Formula  Symmetry  Functional  Result
YAl2AsSe6  #1  r²SCAN  electronic permittivity by r2SCAN 6.79
BaNI  C2/m  r2SCAN+rVV10  density 4.72 g/cm³; energy above competing phases 134 meV/atom; cohesive energy 4.11 eV/atom; states at Fermi level 0.22 per eV per atom
Hg6(PF6)Te4F3  #156  r2SCAN with independent particles and HSE06's gap  electronic permittivity by independent particles 5.05; Abbe number 7.4; spread of the onset of absorption between polarisations 0.01 eV; limiting solar efficiency of a film 500 nm thick 3.6 %; absorption coefficient at 589 nm 0.00 per μm
Ca3MgSi2  #11  LAK  magnetic moment 0.00 μB/atom
NaSn2Sb2  #166  PBEsol with the coupling to phonons  Sommerfeld coefficient γ 13.28 mJ/(mol K²)
CaLa2SbPo2  #164  r2SCAN+rVV10  magnetic moment 0.00 μB/atom
CaTl2Sn  #123  r²SCAN  share of sunlight that a flat surface absorbs 19 %; plasmonic quality −ε1/ε2 at 532 nm 1.48; reflectance at 532 nm 77 %; transmittance of daylight through a film 10 nm thick 25 %; contrast of the reflectance between polarisations at 532 nm 6 points
MgPd4Al3  #229  r²SCAN  width of the hyperbolic range of photon energy 0.00 eV; chroma C* 46; lightness L* 82; redness a* 8; yellowness b* 45; least plasma energy over polarisations 7.69 eV